Simulation summary

We ran HSE06 hybrid DFT on IrAsTe (space group P21/c, No. 14) and found that its calculated electronic band gap is 0.7 eV.